Simulation summary

FeCrTe2 in Imm2, no. 44 was studied in LDA, where its D(E) averaged from about 0.2 eV below to about 0.2 eV above EF equals 0.979 states/eV per atom, its electron spin polarization in an energy window around EF equals -29.09 % and its largest local spin magnetic moment μ_spin equals 3.180 μ_B.